Computed values

Y4VP2Se (space group No. 10) was studied in MACE-MPA-0 (machine-learned potential), where its ΔEf equals -1.0 eV atom⁻¹.